Compound  Symmetry  Case  Functional  Result
Ge<sub>4</sub>C  Imma  same cell size and shape as Si<sub>4</sub>C  DFT-PBEsol  mean nearest-neighbour distance 2.175 angstrom; mean first-shell distance at the Ge site 2.262 angstrom
ordered Sn<sub>0.25</sub>Si<sub>0.25</sub>Ge<sub>0.5</sub>  R3m  (10-10)-plane biaxial strain: +2%, cell clamped out of plane  DFT-PBEsol  mean nearest-neighbour distance 2.492 angstrom; min. Ge–1NN distance 2.430 angstrom; maximum distance from Ge to its first-shell neighbors 2.692 angstrom
rutile hafnia  -  uniaxial ε_[100] = -3%, ε<sub>⊥</sub> = 0  DFT-PBEsol  mean nearest-neighbour distance 2.047 angstrom; min. O–1NN distance 2.047 angstrom; maximum distance from O to its first-shell neighbors 2.065 angstrom
BiSbI<sub>6</sub>  -  nanosheet, biaxial in-plane strain ε = +0.8%  DFT-PBEsol  mean nearest-neighbour distance 3.025 angstrom; geometric thickness (center to center of the outermost atoms) 3.558 angstrom; min. I–1NN distance 3.017 angstrom; maximum distance from I to its first-shell neighbors 3.076 angstrom
ordered NbS<sub>1.25</sub>Se<sub>0.75</sub>  P3m1  (0001)-plane biaxial strain: +3%, cell clamped out of plane  r2SCAN+D3(BJ)  mean nearest-neighbour distance 2.539 angstrom; min. Nb–1NN distance 2.488 angstrom; maximum distance from Nb to its first-shell neighbors 2.625 angstrom
SnAgNi<sub>2</sub>  Fm-3m  uniaxial ε_[111] = +3%, ε<sub>⊥</sub> = 0  DFT-PBEsol  mean nearest-neighbour distance 2.641 angstrom; min. Sn–1NN distance 2.637 angstrom; maximum distance from Sn to its first-shell neighbors 2.739 angstrom
In<sub>2</sub>CuAg<sub>5</sub>  Pmm2  uniaxial ε_[010] = +3%, ε<sub>⊥</sub> = 0  DFT-PBE  mean nearest-neighbour distance 2.934 angstrom; min. In–1NN distance 2.914 angstrom; maximum distance from In to its first-shell neighbors 3.047 angstrom
CdSnO2  P4mm  on the lattice of MgSnO2  PBE+D3(BJ)  mean nearest-neighbour distance 2.194 angstrom; avg. NN distance at the Cd site (4 neighbors) 2.230 angstrom